Within one-shot HSE06 on r2SCAN+rVV10 orbitals and geometries, a Pca2_1 Hf₀.₅Zr₀.₅O₂ (011) slab in vacuum (8 cation layers) (polar axis c, Hf and Zr in alternate planes, with 1 × (OH⁻ added on the positive face and H⁺ added on the negative face) per 37 Å² cell) (remark: not checked against measurements; the bare film is only metastable; sensitive to the arrangement of H) is found to have a change in ionisation energy from the bare film (from the bulk band edge, mean of both faces) of 0.52 eV.